First-principles data

| formula | space group | system | theory | remark | result |
|---|---|---|---|---|---|
| tetragonal Hf₂Zr₂PtAu₃ | I4mm, no. 107 | - | DFT (PBEsol) | - | density of states within about 0.4 eV of the Fermi level 0.574 states/eV per atom; shear modulus (Hill average) 67.76 GPa; Young's modulus (Hill average) 177.3 GPa; highest zone-centre vibration of the computed cell 206.8 cm⁻¹; energy of mixing from HfZrAu2 and HfZrPt2 in the P4mm structure -4.204 meV/atom; Poisson's ratio (Hill average) 0.308 |
| YRuSi | Pnma | (010) surface, 8.6 Å film | DFT (PBEsol) | - | surface energy 1.83 J/m2 |
| monoclinic YScInN₃ | C2, no. 5 | lead substitutional on indium (site 1 of 2), substituted fraction x = 1/6 | DFT (LDA) | - | calculated widest gap near the Fermi level 0.672 eV; calculated gap between filled and empty levels 0.000 eV |
| monoclinic YSc₄N₅(100) surface | C2/m, no. 12 | 18.6 Å slab | MACE-MPA-0 (machine-learned potential) | - | surface energy 2.55 J/m2 |
| hexagonal Ti₄AuInC₂(112̄0) surface | P6̄m2, no. 187 | 6.1 Å slab | hybrid DFT (HSE06) | doubtful: it includes the strain energy of another functional's geometry | surface energy 2.23 J/m2 |
| monoclinic Ca₂HfTaN₄ | P2/m, no. 10 | - | DFT (r2SCAN) | - | lattice constant a 5.576 Å; lattice constant b 3.217 Å; lattice constant c 5.855 Å |
| delta-AuSn | P6₃/mmc, no. 194 | tantalum substitutional on tin, substituted fraction x = 1/16 | DFT (r2SCAN) | - | density of states within about 0.4 eV of the Fermi level 0.402 states/eV per atom |
| orthorhombic Ti₃TaNb₂GeSi₂ | Amm2, no. 38 | - | DFT (PBEsol) | - | density of states within about 0.4 eV of the Fermi level 0.775 states/eV per atom; shear modulus (Hill average) 90.23 GPa; Young's modulus (Hill average) 232.1 GPa; highest zone-centre vibration of the computed cell 422.9 cm⁻¹; energy of mixing from Ti3Nb3GeSi2 and Ti3Ta3GeSi2 in the P-62m structure -0.204 meV/atom; Poisson's ratio (Hill average) 0.286 |
| orthorhombic In₄NAs₃ | Amm2, no. 38 | - | DFT (r2SCAN) | - | lattice constant a 4.110 Å; lattice constant b 8.280 Å; lattice constant c 11.68 Å |
| orthorhombic HfTa₅Mn₆ | Cmmm, no. 65 | - | PET-OMat-S (machine-learned potential) | - | lowest optical phonon at the zone centre (negative if imaginary) 90.40 cm⁻¹ |
| hexagonal La₂NiCuGe₂ | P6̄m2, no. 187 | lutetium substitutional on lanthanum, substituted fraction x = 1/8 | DFT (PBEsol) | - | density of states within about 0.4 eV of the Fermi level 0.719 states/eV per atom |
| monoclinic LiH₃NI | P2₁, no. 4 | neutral hydrogen vacancy (site 2 of 3), 48-atom supercell, elemental reference states | rVV10 | - | formation energy 2.49 eV |